Calculated properties

| compound | space group | method | semilocal electron affinity [eV] | semilocal ionisation energy [eV] |
|---|---|---|---|---|
| Hg<sub>2</sub>MgS<sub>3</sub> (010) surface | Imm2, no. 44 | r2SCAN+rVV10 | 5.41 | 6.34 |